Simulation summary

We ran HSE06 on Sr6PbFe4O10Br4Cl2 (space group P-4m2) (carriers: holes) (remark: or more, without spin-orbit coupling) and found that its hole mass in HSE06, in the heaviest direction is 50 mₑ.